Calculated properties

[r2SCAN+rVV10] C₂₂H₂₄N₄NiO₈ [P1̄]: bulk modulus B0 = 22 GPa
[r2SCAN+rVV10] Ga₂TaNb₂S₆ [R32]: G-modulus = 29.1 GPa, E = 70.0 GPa, Poisson's ratio ν = 0.20, theoretical density = 5.13 g/cm^3, bulk modulus = 26.8 GPa, universal elastic anisotropy index = 4.9